Calculated properties

Q: What does r2SCAN give for the (10-10) surface of Ga3MnY2 (P63/mmc) (slab thickness = 4.8 Å)?
A: The ⟨dNN⟩ is 2.793 Å, the z_max − z_min of the slab's atomic positions is 3.530 Å and the minimum interatomic distance is 2.637 Å.

Task: estimate the r2SCAN result for the (110) surface of Ir2TaTi (P4/mmm) (slab thickness = 8.2 Å).
Answer: ⟨dNN⟩ 2.632 Å, z_max − z_min of the slab's atomic positions 6.698 Å and minimum interatomic distance 2.536 Å

Q: What does r2SCAN give for the (100) surface of In2GaTe2Se (I4mm) (8.4 Å film)?
A: The ⟨dNN⟩ is 2.741 Å, the z_max − z_min of the slab's atomic positions is 7.612 Å and the minimum interatomic distance is 2.426 Å.

Q: What does r2SCAN+D3(BJ) give for a two-dimensional (2D) nanosheet of InSbS (C2/m) (thickness of 4 layers)?
A: The ⟨dNN⟩ is 2.624 Å, the geometric thickness (center to center of the outermost atoms) is 19.96 Å and the mean interlayer d-spacing is 5.607 Å.

Task: estimate the r2SCAN result for the (11-20) surface of RhSrBaGe (R3m) (slab thickness = 6.5 Å).
Answer: ⟨dNN⟩ 2.767 Å, z_max − z_min of the slab's atomic positions 5.044 Å and minimum interatomic distance 2.362 Å

Task: estimate the r2SCAN result for the (010) surface of NbP2 (C2/m) (8.1 Å film).
Answer: ⟨dNN⟩ 2.400 Å, z_max − z_min of the slab's atomic positions 6.654 Å and minimum interatomic distance 2.148 Å

Task: estimate the r2SCAN result for the (101) surface of ThCr2Si2-type Rh2BaAs2 (I4/mmm) (slab thickness = 7.7 Å).
Answer: ⟨dNN⟩ 2.571 Å, z_max − z_min of the slab's atomic positions 6.627 Å and minimum interatomic distance 2.351 Å

Q: What does r2SCAN give for the (110) surface of Ga2NiCa (Cmcm) (slab thickness = 11.2 Å)?
A: The ⟨dNN⟩ is 2.509 Å, the z_max − z_min of the slab's atomic positions is 9.793 Å and the minimum interatomic distance is 2.330 Å.

Task: estimate the r2SCAN result for the (101) surface of Sc5IrPt4 (P4/mmm) (12.8 Å film).
Answer: ⟨dNN⟩ 2.721 Å, z_max − z_min of the slab's atomic positions 11.98 Å and minimum interatomic distance 2.566 Å

Task: estimate the HSE06 result for the (100) surface of MnCaCsCl6 (C2) (slab thickness = 13.8 Å).
Answer: ⟨dNN⟩ 2.506 Å, z_max − z_min of the slab's atomic positions 13.43 Å and minimum interatomic distance 2.214 Å

Task: estimate the HSE06 result for the (001) surface of Rb4OBr2 (I4/mmm) (slab thickness = 8.5 Å).
Answer: ⟨dNN⟩ 2.962 Å, z_max − z_min of the slab's atomic positions 5.263 Å and minimum interatomic distance 2.631 Å

Q: What does r2SCAN give for the (10-10) surface of Zr2HfC3 (P-3m1) (slab thickness = 11.4 Å)?
A: The ⟨dNN⟩ is 2.218 Å, the z_max − z_min of the slab's atomic positions is 10.16 Å and the minimum interatomic distance is 2.139 Å.

Task: estimate the PBEsol result for a (11-20)-cut slab of SnPdSe2 (thickness t ≈ 8 Å (ordered-cell indices), Ge substitution at the outermost Sn sites).
Answer: ⟨dNN⟩ 2.542 Å, geometric thickness (center to center of the outermost atoms) 5.507 Å and dNN between a substituted site and the rest of the film 2.576 Å

Task: estimate the r2SCAN result for the (100) surface of PdAuAg (C2) (6.9 Å film).
Answer: ⟨dNN⟩ 2.810 Å, z_max − z_min of the slab's atomic positions 4.808 Å and minimum interatomic distance 2.767 Å

Task: estimate the r2SCAN+D3(BJ) result for a sheet of NbMo2Se6 (Cm) (2 layers).
Answer: ⟨dNN⟩ 2.536 Å, geometric thickness (center to center of the outermost atoms) 9.731 Å and mean interlayer d-spacing 6.364 Å

Task: estimate the r2SCAN result for the (001) surface of Co8Mn (I4/mmm) (slab thickness = 5.2 Å).
Answer: ⟨dNN⟩ 2.445 Å, z_max − z_min of the slab's atomic positions 3.846 Å and minimum interatomic distance 2.426 Å

Task: estimate the r2SCAN result for the (10-11) surface of Co6W7 (R-3m) (slab thickness = 8.1 Å).
Answer: ⟨dNN⟩ 2.436 Å, z_max − z_min of the slab's atomic positions 7.422 Å and minimum interatomic distance 2.256 Å

Q: What does HSE06 give for the (11-20) surface of ZnAl4As4Se (R3m) (6.0 Å film)?
A: The ⟨dNN⟩ is 2.416 Å, the z_max − z_min of the slab's atomic positions is 4.461 Å and the minimum interatomic distance is 2.348 Å.

Task: estimate the PBEsol result for the (100) surface of InAuTe2 (P21) (slab thickness = 6.8 Å).
Answer: ⟨dNN⟩ 2.662 Å, z_max − z_min of the slab's atomic positions 4.284 Å and minimum interatomic distance 2.604 Å

Task: estimate the PBEsol result for the (010) surface of NiHf2P (P21/m) (slab thickness = 7.1 Å).
Answer: ⟨dNN⟩ 2.415 Å, z_max − z_min of the slab's atomic positions 5.539 Å and minimum interatomic distance 2.277 Å

Q: What does r2SCAN give for the (001) surface of pyrite-type PtO2 (slab thickness = 4.9 Å)?
A: The ⟨dNN⟩ is 1.890 Å, the z_max − z_min of the slab's atomic positions is 4.410 Å and the minimum interatomic distance is 1.889 Å.

Q: What does PBEsol give for a (100)-cut slab of ordered Hg0.5Zn0.5Se (~11 Å thick ({10-10} of the parent hexagonal lattice), outermost Se replaced by S)?
A: The ⟨dNN⟩ is 2.396 Å, the geometric thickness (center to center of the outermost atoms) is 8.464 Å and the dNN between a substituted site and the rest of the film is 2.216 Å.

Task: estimate the r2SCAN result for the (110) surface of InAg2Zr (Fm-3m) (slab thickness = 7.1 Å).
Answer: ⟨dNN⟩ 2.896 Å, z_max − z_min of the slab's atomic positions 5.089 Å and minimum interatomic distance 2.815 Å

Task: estimate the r2SCAN result for the (0001) surface of SnPtMg2 (P63/mmc) (slab thickness = 16.9 Å).
Answer: ⟨dNN⟩ 2.715 Å, z_max − z_min of the slab's atomic positions 15.44 Å and minimum interatomic distance 2.665 Å

Task: estimate the r2SCAN result for the (110) surface of ordered Zr0.75Ti0.25Rh (P4/mmm) (slab thickness = 8.8 Å).
Answer: ⟨dNN⟩ 2.692 Å, z_max − z_min of the slab's atomic positions 7.062 Å and minimum interatomic distance 2.514 Å

Task: estimate the PBEsol result for the (110) surface of KIn2ClBr2 (I4/mmm) (12.9 Å film).
Answer: ⟨dNN⟩ 3.004 Å, z_max − z_min of the slab's atomic positions 9.956 Å and minimum interatomic distance 2.954 Å

Task: estimate the HSE06 result for the (11-20) surface of Bi2AcLi3 (P-3m1) (slab thickness = 9.5 Å).
Answer: ⟨dNN⟩ 2.886 Å, z_max − z_min of the slab's atomic positions 7.294 Å and minimum interatomic distance 2.750 Å

Task: estimate the r2SCAN result for the (100) surface of Cu8Ti (I4/mmm) (slab thickness = 7.7 Å).
Answer: ⟨dNN⟩ 2.499 Å, z_max − z_min of the slab's atomic positions 6.386 Å and minimum interatomic distance 2.465 Å

Task: estimate the r2SCAN result for the (100) surface of Sc2BiO (P4/nmm) (10.5 Å film).
Answer: ⟨dNN⟩ 2.328 Å, z_max − z_min of the slab's atomic positions 8.916 Å and minimum interatomic distance 2.025 Å

Q: What does PBEsol give for the (110) surface of fluorite NpO2 (slab thickness = 7.5 Å)?
A: The ⟨dNN⟩ is 2.202 Å, the z_max − z_min of the slab's atomic positions is 5.588 Å and the minimum interatomic distance is 2.177 Å.

Q: What does r2SCAN+rVV10 give for a two-dimensional (2D) nanosheet of MnCa2I6 (P-31m) (layer number N = 1)?
A: The ⟨dNN⟩ is 2.976 Å, the geometric thickness (center to center of the outermost atoms) is 3.462 Å and the lattice constant a is 7.551 Å.

Q: What does r2SCAN give for the (110) surface of In4ZnCa5 (P4/mmm) (slab thickness = 10.7 Å) (remark: doubtful: the cells may differ in a second way, such as a distortion that only some of them made, so their differences needn't come from the stated change)?
A: The ⟨dNN⟩ is 3.219 Å and the z_max − z_min of the slab's atomic positions is 8.804 Å.